[r²SCAN] cubic Laves phase EuAl₂: spectral reflectance R(λ) at 450 nm = 58 %, spectral reflectance R(λ) at 550 nm = 55 %, spectral reflectance R(λ) at 633 nm = 56 %, spectral reflectance R(λ) at 650 nm = 57 %
[r²SCAN+rVV10] TlAuI₆ (#2): average partial charge on thallium by Bader partitioning = 0.64 e, average partial charge on gold by Bader partitioning = 0.14 e, average partial charge on iodine by Bader partitioning = -0.13 e
[r²SCAN] Au5Al2 (C2/c): volume-normalised absorption cross-section of a small spherical particle in water over 400–700 nm = 18 μm²/μm³, volume-normalised absorption cross-section of a small spherical particle in water over 700–1350 nm = 2.6 μm²/μm³
[r²SCAN] Na₂DyBiS₄ (#10): electron DOS effective mass = 0.79 mₑ, conduction band effective density of states N_c at 300 K = 1.7e+19 cm^-3, gap to the next-higher conduction band = 0.28 eV, hole effective mass = 0.67 mₑ, valence band DOS mass = 0.95 mₑ, valence-band effective DOS at 300 K = 2.3e+19 cm^-3
[r²SCAN] HfMnGe (#129): absolute local spin moment on Mn including SOC = 3.39 μB, total spin magnetization with SOC = 3.21 μB per formula unit
[r²SCAN] La₂Pd₂Al (#127): PDOS(E_F) of lanthanum 5d orbitals per eV per atom of La = 0.71, PDOS(E_F) of lanthanum 4f orbitals per eV per atom of La = 0.10, PDOS(E_F) of palladium 4d orbitals per eV per atom of Pd = 0.13, PDOS(E_F) of aluminum 3p orbitals per eV per atom of Al = 0.75
[HSE06] Fe(BF₄)F (#15): computed min. direct gap = 4.72 eV
[r²SCAN+U+rVV10] Ge₂VI₆ (#12): centre of gravity of the occupied I 5p states with respect to the top of the valence band = -2.71 eV